Calculated properties

When Rb2PdPoO6 (space group P-3m1) is calculated with r2SCAN meta-GGA, the ⟨V_Bader⟩(Rb) is 26.7 Å3, the ⟨V_Bader⟩(Pd) is 11.3 Å3, the ⟨V_Bader⟩(Po) is 13.7 Å3 and the ⟨V_Bader⟩(O) is 17.0 Å3.